First-principles data

HSE06 run on SrBi2S4 (space group R-3m) finished: calculated bandgap energy = 1.75 eV
r2SCAN+rVV10 run on Rb3BiO4 (space group Pmn2_1) finished: formation energy from the elements = -1.40 eV/atom
r2SCAN run on Lu(OH)3 (space group P6_3/m) finished: harmonic vibrational heat capacity per unit volume at 298 K calculated with r2SCAN = 3.09 MJ/(m³·K)
r2SCAN+rVV10 run on Li5Al6H5 (space group I4/mmm) finished: magnetic moment = 0.00 Bohr magnetons per atom
r2SCAN+D4 run on HgI3 (space group Pmmn) finished: formation energy from the elements = -0.21 eV/atom
HSE06 run on HfSeI2 (space group Pnma) finished: calculated minimum direct energy gap = 1.81 eV
r2SCAN+rVV10 run on Ca4BiSe2Br (space group Cmmm) finished: magnetic moment = 0.00 Bohr magnetons per atom
r2SCAN+rVV10 run on TaNbO2I4 (space group Cm) finished: frequency of the lowest-lying optical mode = -63 1/cm, highest phonon frequency at Γ with the non-analytical term correction = 715 1/cm
r2SCAN run on Au4Zn3Al5 (space group P-42m) finished: magnetic moment = 0.00 Bohr magnetons per atom
r2SCAN run on BaThN2 (space group R-3m) finished: formation energy from the elements = -1.40 eV/atom
r2SCAN+rVV10 run on WOBr3 (space group Immm) (remark: without LO-TO splitting) finished: top zone-centre optical mode = 471 1/cm
r2SCAN+rVV10 run on Tc4Ru (space group P-3m1) finished: calculated bandgap energy = 0.00 eV